## Br in an interfacial interstitial site of the GaP/Si(001) heterostructure, 1.69×10¹⁴ per cm²
hybrid DFT (HSE06) results
segregation energy relative to bulk silicon: -0.30 eV

## F-43m GaSb(110) on R3m GeTe(11-20)
r²SCAN+rVV10 with HSE06 band edges results
remark: this method missed its lab check
VBM of GaSb relative to GeTe: -0.04 eV
CBM of GaSb relative to GeTe: -0.03 eV

## BaAl4O7 in Pnma, O self-interstitial, in the growth that favours it most
r²SCAN with HSE06 band edges results
remark: further charges may be stable
formation energy at the VBM for charge state +1: 1.10 eV

## Dion–Jacobson CsBa2Ta3O10, La-on-Ba substitution, in the growth that favours it most
r²SCAN with HSE06 band edges results
remark: further charges may be stable; Its formation energy is below zero at every Fermi level, so either the crystal takes up this defect in bulk, or a competing phase that would limit it isn't listed
formation energy at the VBM for charge state +1: -3.81 eV
formation energy at the VBM for charge state 0: -0.44 eV

## CuPSe in Pnma
r²SCAN with spin–orbit coupling results
remark: The undoped crystal's own electrons and holes change the coefficient by 10 μV/K or more up to 10²¹ per cm³ at 300 K, up to 10²¹ at 600 K and up to 10²¹ at 900 K, and the second set's often at heavier doping and lower temperature too. Those values, of which some even have their sign reversed, hang on the overlap, and on giving electrons and holes the same relaxation time. r2SCAN can close a real gap
a-axis Seebeck coefficient α_a (undoped, T = 300 K): 4 μV/K

## Y2IrPdGa4 in Amm2
DFT (r2SCAN) results
electric field gradient V_zz at Ir: 11.6 ×10²¹ V/m²
asymmetry parameter η of the Ir EFG tensor: 0.58
Ir quadrupolar coupling magnitude: 229 MHz
highest zero-field quadrupole resonance frequency of the Ir nuclei: 121 MHz

## NiTe2–ML BiOI interface
r²SCAN+rVV10 with HSE06 band edges results
remark: this method failed a lab check: a barrier's change between two contacts, against spectra
n-type Schottky barrier: -0.228 eV

## YTi2Pt2In3 in Amm2
DFT (r2SCAN) results
electric field gradient V_zz at Pt: 14.9 ×10²¹ V/m²
asymmetry parameter η of the Pt EFG tensor: 0.21